First-principles data

CaNiGa6 in P4/mmm
functional: DFT-HSE06
remark: without LO-TO splitting
highest optical phonon frequency at Γ: 265 1/cm